Simulation summary

Compound & Case & Functional & Remark & Base-10 logarithm of the forward reaction rate constant (s⁻¹) from the adsorbed complex at 100 °C & Base-10 logarithm of the forward reaction rate constant (s⁻¹) from the adsorbed complex at 200 °C & Base-10 logarithm of the forward reaction rate constant (s⁻¹) from the adsorbed complex at 300 °C & Base-10 logarithm of the forward reaction rate constant (s⁻¹) from the adsorbed complex at 400 °C \\
\hline
α-cristobalite SiO2(101) with 4.9 single silanols per nm² & reaction O-GaMe2* + iPrOH → O-GaMe(OiPr)* + CH4 (co-reactant's ligand exchange; following O-H* + GaMe3 → O-GaMe2* + CH4; the grafted Ga is bonded to one O and one OH of the surface), 1.63 nm² cell & transition-state theory on RPBE//r²SCAN+rVV10 & r2SCAN+rVV10 missed its lab check on barriers & -0.1 & 2.6 & 4.5 & 5.7 \\